r2SCAN + transition-state theory gives V_O in low-density a-InGaZnO$_4$ (5.53 g/cm³) (structure 3, 168 atoms per cell) (remark: a learned potential made the glass; not checked against measurements; corrected for the glass's own relaxation) a log10 of the frequency factor D$_0$ for diffusion in cm²/s, charge +2, 100–400 °C of -1.7.
ωB97M-V/SMD//B3LYP-D4 gives the aqueous cleavage of the Si-O bond of Si(CH3)(OH)2-OSiH3 (a cluster model of a low-k organosilicate) by acetic acid (3 further explicit waters, etchant at 1 mol/L, associative path) (remark: this method missed its lab check; the change with temperature is unreliable) a maximum Gibbs energy rise from the reactants or any minimum to a later transition state at 80 °C of 92.3 kJ mol⁻¹ and a log10 of the Eyring rate constant per bond (s⁻¹) at 80 °C and 1 M etchant of -0.8.
HSE06 on r2SCAN+rVV10 geometries predicts that the polar Pca2₁ phase of Hf$_{0.5}$Zr$_{0.5}$O$_2$ with 6.25 cat.% Sc and Cl on 3.12% of anion sites (zero external stress, one special quasi-random Hf$_{15}$Zr$_{15}$Sc$_2$O$_{62}$Cl$_2$ cell, domain-wall-free switching with interchange of the spacer and polar layers) has a calculated band gap E$_g$ (at the transition state) of 5.95 eV.
rev-vdW-DF2//r2SCAN+rVV10 predicts that the reaction NH2(surface) + HCl(g) → Cl(surface) + NH3(g) on GaN(0001) having three Ga–NH$_2$ and one Ga–NH$_3$ per four top-layer Ga atoms, with 2.9 Ga–NH$_2$ per nm² then converted to Ga–Cl (A = 1.05 nm² per surface cell) (remark: not checked against measurements; the polar slab has an unscreened field) has a mean reaction energy between zero coverage and this coverage of -1.11 eV and a mean reaction energy between 1.0 nm⁻² and this coverage of -1.02 eV.